Q: What does DFT-PBEsol give for BaSrMgH6 (P3m1)?
A: The cell volume per atom is 12.6 A^3/atom.